Crystal & Symmetry & System & Functional & Remark & Result \\
\hline
rutile titanium dioxide & - & substitutional osmium impurity at the titanium site (Os_Ti), charge 0, spin 1, about D2h symmetry, nucleus: Ti with 6 O at 1.91 to 2.00 Å, 3.59 Å from the atom with the most spin, mean of 4 alike & DFT-HSE06 & not checked against measurements & quadrupole coupling constant eQV_zz/h for titanium-47 -18.8 MHz; η_EFG 0.31 \\
HfZrO4 & Pc & Ti on Hf's site next to interstitial H, polar orthorhombic phase, Hf and Zr in alternate (001) planes, charge -3, spin 1, about C1 symmetry, nucleus: Ti with 7 O at 2.18 to 2.42 Å, part of the defect and with the most spin & r2SCAN on HSE06 geometries & not checked against measurements & quadrupole coupling constant eQV_zz/h for titanium-47 -23.8 MHz \\
β-gallium oxide & - & titanium–beryllium defect pair (Ti_Ga–Be_Ga), charge +1, spin 1/2, on the Ga site with 4 O at a mean 1.84 Å and the Ga site with 6 O at a mean 2.00 Å, about Cs symmetry, nucleus: Ti with 6 O at 1.87 to 2.10 Å, part of the defect, 3.51 Å from the atom with the most spin & DD-PBE0 on HSE06 geometries & not checked against measurements & quadrupole coupling constant eQV_zz/h for titanium-47 21.1 MHz \\
wurtzite aluminum nitride & P6_3mc, No. 186 & titanium–magnesium defect pair (Ti_Al–Mg_Al), charge +1, spin 1/2, about Cs symmetry, nucleus: Ti with 4 N at 1.88 to 1.93 Å, part of the defect, 4.99 Å from the atom with the most spin & DFT-HSE06 & not checked against measurements & quadrupole coupling constant eQV_zz/h for titanium-47 11.7 MHz; η_EFG 0.37 \\
HfO2 & Pca21 & Ti on Hf's site next to a vacancy of O, charge -2, spin 1, on the O site with 4 Hf at a mean 2.18 Å, about C1 symmetry, nucleus: Ti with 6 O at 2.19 to 2.36 Å, part of the defect and with the most spin & r2SCAN on HSE06 geometries & not checked against measurements; the electron may be partly the host's own & quadrupole coupling constant eQV_zz/h for titanium-47 -26.1 MHz \\
tetragonal strontium titanate & I4/mcm, No. 140 & substitutional tungsten impurity at the titanium site (W_Ti), charge +1, spin 1/2, about C1 symmetry, nucleus: Ti with 6 O at 1.88 to 2.03 Å, 3.95 Å from the atom with the most spin & DFT-HSE06 & not checked against measurements; some of the distortion may be the host's own & quadrupole coupling constant eQV_zz/h for titanium-47 -4.20 MHz; η_EFG 0.47 \\
hafnium silicate & I4_1/amd, No. 141 & titanium–nitrogen defect pair (Ti_Hf–N_O), charge 0, spin 1/2, about Cs symmetry, nucleus: Ti with 7 O at 2.01 to 2.27 Å and 1 N at 2.06 Å, part of the defect, 2.06 Å from the atom with the most spin & DFT-HSE06 & not checked against measurements & quadrupole coupling constant eQV_zz/h for titanium-47 35.5 MHz; η_EFG 0.71 \\
4H-silicon carbide & - & titanium–phosphorus defect pair (Ti_Si–P_Si), 4H polytype, charge 0, spin 1/2, on the quasi-cubic site of Si and the quasi-cubic site of Si, about C1 symmetry, nucleus: Ti with 4 C at 2.02 to 2.11 Å, part of the defect and with the most spin & r2SCAN on HSE06 geometries & not checked against measurements & quadrupole coupling constant eQV_zz/h for titanium-47 25.0 MHz \\
beta-Si3N4 & P63/m & B on Si's site next to Ti on Si's site, charge 0, spin 1/2, about Cs symmetry, nucleus: Ti with 4 N at 1.86 to 1.96 Å, part of the defect, 1.96 Å from the atom with the most spin & DFT-HSE06 & not checked against measurements & quadrupole coupling constant eQV_zz/h for titanium-47 20.7 MHz; η_EFG 0.32 \\
monoclinic ZrO2 & P21/c & N on O's site next to Ti on Zr's site, charge 0, spin 1/2, on the O site with 3 Zr at a mean 2.09 Å, about C1 symmetry, nucleus: Ti with 6 O at 1.86 to 2.35 Å and 1 N at 1.96 Å, part of the defect, 1.96 Å from the atom with the most spin & DFT-HSE06 & not checked against measurements; this charge is never the stable one & quadrupole coupling constant eQV_zz/h for titanium-47 -31.0 MHz; η_EFG 0.66 \\